optB88-vdW on rev-vdW-DF2 geometries run on (111) face of bare nickel, ordered monolayer of the carboxylic acid C7HF5O2 (R-COOH → RCOO* + ½ H2, R = pentafluorophenyl), 2.75 molecules/nm², 1 per cell (remark: not checked against measurements; uncertain by about 0.2 μB) finished: change in the ferromagnetic slab's spin moment on coating = 0.0 μB per molecule